Computed values

[r2SCAN] GaSb (F-43m), sessile Lomer edge dislocation, Burgers vector 1/2⟨110⟩, line along ⟨110⟩, glide plane (001), core structure: 5/7 ring, dipole array with cores 22 Å apart (remark: not checked against measurements; the cell has little or no gap, so it may not be converged; the crystal between the cell's cores is strongly sheared): smallest Ga-Sb bond distance at the Ga core = 2.57 angstrom, longest Ga–Sb bond length in the Ga dislocation core = 2.89 angstrom, Ga–Ga bond distance in the Ga core = 2.46 angstrom